Computed values

Q: What does HSE06@PBE give for a 2D sheet of S4Se2Sn3 (+0.5% biaxial strain in its plane) (remark: doubtful)?
A: The electron affinity χ is 4.9 eV.